DFT results

Task: estimate the LAK result for a neutral vacant B site (next to 4 P) in AlB₃P₃As [Pm, #6] (32-atom cell, from the pure elements) (remark: doubtful: it includes the strain energy of another functional's geometry).
Answer: defect formation energy 3.13 eV

Q: What does MS0 give for a neutral vacant In site in ordered CuIn₀.₅Al₀.₅O₂ [C2/m, #12] (32-atom cell, from the pure elements) (remark: doubtful: it includes the strain energy of another functional's geometry)?
A: The defect formation energy is 4.03 eV.

Q: What does r2SCAN+rVV10 give for a neutral vacant Fe site (site 2 of 4) in rhombohedral Y₂Fe₁₇N₃ [R-3m, #166] (44-atom cell, from the pure elements) (remark: doubtful: it includes the strain energy of another functional's geometry)?
A: The defect formation energy is 2.15 eV.

Task: estimate the r2SCAN+D3(BJ)-ATM result for a neutral vacant Si site (9-fold site) in MgScPt₄Si₂ [Amm2, #38] (24-atom cell, from the pure elements).
Answer: defect formation energy 2.20 eV

Q: What does AM05 give for a neutral vacant Li site in LiGeBiTe₃ [P3m1, #156] (24-atom cell, from the pure elements) (remark: doubtful: it includes the strain energy of another functional's geometry)?
A: The defect formation energy is 1.80 eV.

Task: estimate the DFT-PBEsol result for a neutral vacant Mn site (site 2 of 2) in Mn₃Ge [I4/mmm, #139] (32-atom cell, Mn-rich).
Answer: defect formation energy 1.51 eV

Q: What does DFT-HSE06 give for a neutral O vacancy (next to 1 Co) in Sr4TiCoO8 [Cmmm] (28-atom cell, from the pure elements) (remark: doubtful: the run may have ended in a false, metastable or unconverged electronic or spin state)?
A: The defect formation energy is 1.04 eV.

Q: What does DFT-HSE06 give for a neutral native Ga interstitial in Ga₃NP₂ [I-4m2, #119] (30-atom cell, from the pure elements) (remark: doubtful: it includes the strain energy of another functional's geometry)?
A: The defect formation energy is 1.67 eV.

Task: estimate the rMS-RPBEl result for a neutral S interstitial in Y6As5S [C2/m] (36-atom cell, from the pure elements) (remark: doubtful: it includes the strain energy of another functional's geometry).
Answer: defect formation energy 1.99 eV

Task: estimate the DFT-r2SCAN result for a neutral Co vacancy in LaCo2B2 [I4/mmm] (25-atom cell, from the pure elements).
Answer: defect formation energy 3.15 eV

Task: estimate the DFT-HSE06 result for a neutral vacant Al site (site 2 of 4) in Sc₃HfAl₈ [Cm, #8] (36-atom cell, from the pure elements) (remark: doubtful: it includes the strain energy of another functional's geometry).
Answer: defect formation energy 2.26 eV

Task: estimate the PET-OMAD-S (machine-learned potential) result for a neutral C vacancy (next to 6 Mo) in NbMo3Al2C2 [P3m1] (32-atom cell, from the pure elements).
Answer: defect formation energy 0.45 eV